First-principles data

With hybrid DFT (HSE06), we obtain for the (001) surface of LiO (space group Pnma) (12.3 Å film) a mean nearest-neighbour distance of 1.712 Å, a z_max − z_min of the slab's atomic positions of 10.56 Å and a min. internuclear distance of 1.464 Å.

Calculations on Sc2Co3Ge (space group P63/mmc) with SevenNet-0 (machine-learned potential) yield a formation energy from the elements of -0.55 eV/atom.

Calculations on Al-site Mn (next to 1 C and 3 N) in Al8C3N4 (space group R-3m) (1 in 24) with r²SCAN+rVV10 (remark: doubtful: it includes the strain energy of another functional's geometry) yield a substitutional energy of 2.34 eV.

With hybrid DFT (HSE06), we obtain for the (110) Pb4SnS5 surface (space group C2/m) (7.8 Å film) an electron affinity of 3.36 eV.